Cu<sub>8</sub>Ti<sub>2</sub>Pt (No. 12) was studied in PET-OMat-S (machine-learned potential), where its aggregate shear-wave velocity V<sub>S</sub> equals 2.303 km/s and its elastic Debye temperature θ<sub>D</sub> equals 327.7 K. Within PET-OMAD-S (machine-learned potential), Zr12In2BiSb (Fm-3) is found to have an aggregate shear-wave velocity V<sub>S</sub> of 2.111 km/s and an elastic Debye temperature θ<sub>D</sub> of 253.1 K. Within PBEsol, TiSbP<sub>3</sub> (No. 6) is found to have an aggregate shear-wave velocity V<sub>S</sub> of 2.905 km/s and an elastic Debye temperature θ<sub>D</sub> of 367.9 K. Within r²SCAN, ordered CdSiSb<sub>0.5</sub>P<sub>0.5</sub>As (No. 5) is found to have an aggregate shear-wave velocity V<sub>S</sub> of 2.612 km/s and an elastic Debye temperature θ<sub>D</sub> of 297.7 K. ordered Cd<sub>0.25</sub>Mg<sub>0.375</sub>Hg<sub>0.125</sub>Zn<sub>0.25</sub>S (No. 5) was studied in PET-OMAD-S (machine-learned potential), where its aggregate shear-wave velocity V<sub>S</sub> equals 2.207 km/s and its elastic Debye temperature θ<sub>D</sub> equals 261.9 K. Within PBEsol, Ca3PClIBr (Pmmm) is found to have an aggregate shear-wave velocity V<sub>S</sub> of 2.748 km/s and an elastic Debye temperature θ<sub>D</sub> of 296.1 K. Within PBEsol, GaB<sub>4</sub>As<sub>5</sub> (No. 44) is found to have an aggregate shear-wave velocity V<sub>S</sub> of 4.279 km/s and an elastic Debye temperature θ<sub>D</sub> of 566.8 K. ordered Hf<sub>0.25</sub>Ti<sub>0.75</sub>In<sub>0.5</sub>Al<sub>0.5</sub> (No. 107) was studied in r²SCAN, where its aggregate shear-wave velocity V<sub>S</sub> equals 3.050 km/s and its elastic Debye temperature θ<sub>D</sub> equals 384.2 K. Within rigid-ion Morse (force field), Mg4ZrTiO8 (P-1) is found to have an aggregate shear-wave velocity V<sub>S</sub> of 3.512 km/s and an elastic Debye temperature θ<sub>D</sub> of 507.3 K. Al<sub>3</sub>B<sub>3</sub>N<sub>3</sub>Sb<sub>2</sub>P (No. 157) was studied in MACE-MPA-0 (machine-learned potential), where its aggregate shear-wave velocity V<sub>S</sub> equals 3.216 km/s and its elastic Debye temperature θ<sub>D</sub> equals 445.2 K. Within SevenNet-0 (machine-learned potential), Ac4Cd4AsP3O4 (I4mm) is found to have an aggregate shear-wave velocity V<sub>S</sub> of 1.989 km/s and an elastic Debye temperature θ<sub>D</sub> of 237.9 K. Si<sub>6</sub>Ge<sub>5</sub>C (No. 157) was studied in PBEsol, where its aggregate shear-wave velocity V<sub>S</sub> equals 4.023 km/s and its elastic Debye temperature θ<sub>D</sub> equals 496.5 K.